Q: What does ωB97M-V/SMD//B3LYP-D4 give for HF$_2$⁻-mediated Ge–Si bond scission in the SiGe model cluster Ge(SiH$_3$)$_2$F-SiH$_3$ in water (microsolvated by 3 additional H2O, c(etchant) = 1 mol/L, direct path without an adduct) (remark: this method missed its lab check; ωB97M-V's barriers for Ge and SiGe are far above those from measured etch rates)?
A: The gas-phase electronic term ΔE‡_gas of the Gibbs energy of activation at 25 °C is 37.9 kJ/mol, the continuum solvation contribution to the Gibbs energy of activation at 25 °C is 57.3 kJ/mol, the ZPE correction to the activation free energy at 25 °C is -2.9 kJ/mol, the thermal enthalpy term in the activation free energy at 25 °C is 4.1 kJ/mol and the −TΔS‡ at 25 °C is 46.8 kJ/mol.